CaTiSb2 (calcium titanium antimonide) (R-3m), niobium dopant on a titanium site, on 1 of 7 sublattice sites | DFT-PBEsol | density of states within about 0.4 eV of the Fermi energy 0.513 states/eV per atom